Simulation summary

wurtzite aluminum nitride, ε_[0001] = -1%, uniaxial by LDA (VWN) -> calculated VBM–CBM gap 4.26 eV; vs measured: unstrained AlN (2H, P63mc): band gap 6.2 eV (300 K)
CGaV2 MAX phase by HSE -> mean density of states in a window of roughly ±0.2 eV centred on EF 0.415 states/eV per atom